Simulation summary

Within r2SCAN+rVV10 with HSE06 band edges, interstitial H in RbBSe3 in P21/c (in the growth that favours it most) is found to have a formation energy at the VBM for charge state +1 of 1.01 eV, a formation energy at the VBM for charge state 0 of 1.67 eV and a formation energy at the VBM for charge state -1 of 2.42 eV.